Simulation summary

We ran PBEsol on the (110) surface of MgAg2Cu (Fm-3m) (6.7 Å film) (remark: doubtful: the k-mesh, or the interpolation on it, may be too coarse) and found that its vacuum work function is 4.26 eV.
When the (10-10) surface of MoVSi (P-62m) (film thickness 17.2 Å) is calculated with r2SCAN+SOC, the theoretical energy gap is 0.00 eV.